Task: estimate the PBEsol+D3(BJ) result for a (100)-oriented surface of ordered ZnS$_{0.8}$Se$_{0.2}$ (I$\bar{4}$m2) (film thickness 5.7 Å).
Answer: electron affinity 3.50 eV